{"compound": "NiRuAl₂", "space_group": "Fm3̄m", "method": "GGA-PBE", "remark": "doubtful: it includes the strain energy of another functional's geometry", "ΔE_mix vs. Pm3̄m RuAl and Pm3̄m NiAl [meV per atom]": -28.71}